{"formula": "Ga4Mg2Y", "sg": "C2/c", "xc": "r2SCAN", "unscreened plasma energy of free electrons [eV]": 3.97, "least unscreened plasma energy over polarisations [eV]": 2.79, "lowest plasmon [eV]": 13.57, "sunlight absorbed by an opaque piece [%]": 40, "daylight through a 10 nm film [%]": 18, "width of hyperbolic range [eV]": 0.00}
{"formula": "TiCoRuZn", "sg": "P4mm", "xc": "r2SCAN", "unscreened plasma energy of free electrons [eV]": 2.98, "least unscreened plasma energy over polarisations [eV]": 1.56, "lowest plasmon [eV]": 13.62, "sunlight absorbed by an opaque piece [%]": 44, "daylight through a 10 nm film [%]": 18, "width of hyperbolic range [eV]": 0.00}
{"formula": "SrCoZnP", "sg": "P4/nmm", "xc": "r2SCAN+rVV10", "unscreened plasma energy of free electrons [eV]": 5.02, "least unscreened plasma energy over polarisations [eV]": 2.32, "lowest plasmon [eV]": 11.71, "plasmonic quality −ε1/ε2 at 633 nm": 0.82, "sunlight absorbed by an opaque piece [%]": 36, "daylight through a 10 nm film [%]": 44}
{"formula": "AlZr4N2S", "sg": "P-6m2", "xc": "r2SCAN", "unscreened plasma energy of free electrons [eV]": 3.95, "least unscreened plasma energy over polarisations [eV]": 2.51, "lowest plasmon [eV]": 16.10, "sunlight absorbed by an opaque piece [%]": 42, "daylight through a 10 nm film [%]": 24, "width of hyperbolic range [eV]": 0.00}
{"formula": "CoWNb", "sg": "Fddd", "xc": "r2SCAN", "unscreened plasma energy of free electrons [eV]": 2.69, "least unscreened plasma energy over polarisations [eV]": 2.11, "lowest plasmon [eV]": 21.32, "sunlight absorbed by an opaque piece [%]": 38, "daylight through a 10 nm film [%]": 14, "width of hyperbolic range [eV]": 0.00}
{"formula": "Pd2PtTe4", "sg": "C2/m", "xc": "r2SCAN", "unscreened plasma energy of free electrons [eV]": 4.18, "least unscreened plasma energy over polarisations [eV]": 3.66, "lowest plasmon [eV]": 17.84, "plasmonic quality −ε1/ε2 at 633 nm": 0.79, "sunlight absorbed by an opaque piece [%]": 31, "daylight through a 10 nm film [%]": 30}
{"formula": "Ge3Se4", "sg": "C2/m", "xc": "r2SCAN", "unscreened plasma energy of free electrons [eV]": 3.34, "least unscreened plasma energy over polarisations [eV]": 3.06, "lowest plasmon [eV]": 18.15, "sunlight absorbed by an opaque piece [%]": 56, "daylight through a 10 nm film [%]": 30, "width of hyperbolic range [eV]": 0.00}
{"formula": "CdPd3H", "sg": "Pm-3m", "xc": "r2SCAN", "unscreened plasma energy of free electrons [eV]": 5.38, "plasmonic quality −ε1/ε2 at 633 nm": 0.05, "sunlight absorbed by an opaque piece [%]": 42, "daylight through a 10 nm film [%]": 24, "mean interband ε2 from 800 to 2500 nm": 19}
{"formula": "Ca3Pt8Ag", "sg": "R3m", "xc": "r2SCAN", "unscreened plasma energy of free electrons [eV]": 4.41, "plasmonic quality −ε1/ε2 at 633 nm": 0.47, "sunlight absorbed by an opaque piece [%]": 36, "daylight through a 10 nm film [%]": 27, "width of hyperbolic range [eV]": 0.00, "mean interband ε2 from 800 to 2500 nm": 41}
{"formula": "In5Y6Li", "sg": "Cmmm", "xc": "r2SCAN", "unscreened plasma energy of free electrons [eV]": 2.17, "least unscreened plasma energy over polarisations [eV]": 1.99, "lowest plasmon [eV]": 12.31, "plasmonic quality −ε1/ε2 at 633 nm": 0.00, "sunlight absorbed by an opaque piece [%]": 44, "daylight through a 10 nm film [%]": 21}
{"formula": "Al4Fe7Ge6", "sg": "Im-3m", "xc": "r2SCAN", "unscreened plasma energy of free electrons [eV]": 2.18, "lowest plasmon [eV]": 18.96, "sunlight absorbed by an opaque piece [%]": 46, "daylight through a 10 nm film [%]": 17, "mean interband ε2 from 800 to 2500 nm": 29}
{"formula": "UCu2Si2", "sg": "I4/mmm", "xc": "r2SCAN", "unscreened plasma energy of free electrons [eV]": 2.69, "least unscreened plasma energy over polarisations [eV]": 2.06, "lowest plasmon [eV]": 16.54, "sunlight absorbed by an opaque piece [%]": 47, "daylight through a 10 nm film [%]": 24, "width of hyperbolic range [eV]": 0.00}
{"formula": "CuPaSi", "sg": "P63/mmc", "xc": "r2SCAN", "unscreened plasma energy of free electrons [eV]": 1.44, "least unscreened plasma energy over polarisations [eV]": 1.37, "lowest plasmon [eV]": 15.80, "sunlight absorbed by an opaque piece [%]": 46, "daylight through a 10 nm film [%]": 23, "width of hyperbolic range [eV]": 0.00}
{"formula": "Zn3CuPt4La2", "sg": "P-4m2", "xc": "r2SCAN", "unscreened plasma energy of free electrons [eV]": 4.02, "least unscreened plasma energy over polarisations [eV]": 3.51, "lowest plasmon [eV]": 10.91, "plasmonic quality −ε1/ε2 at 633 nm": 0.34, "sunlight absorbed by an opaque piece [%]": 39, "daylight through a 10 nm film [%]": 31}
{"formula": "In3Ag2RhY3", "sg": "P-62m", "xc": "r2SCAN", "unscreened plasma energy of free electrons [eV]": 3.54, "least unscreened plasma energy over polarisations [eV]": 2.75, "lowest plasmon [eV]": 12.34, "sunlight absorbed by an opaque piece [%]": 46, "daylight through a 10 nm film [%]": 27, "width of hyperbolic range [eV]": 0.00}
{"formula": "Sr2MgAg2", "sg": "P4/mbm", "xc": "r2SCAN", "unscreened plasma energy of free electrons [eV]": 4.28, "least unscreened plasma energy over polarisations [eV]": 3.90, "lowest plasmon [eV]": 4.69, "width of clear window above plasmon [eV]": 0.00, "plasmonic quality −ε1/ε2 at 633 nm": 1.7, "sunlight absorbed by an opaque piece [%]": 28}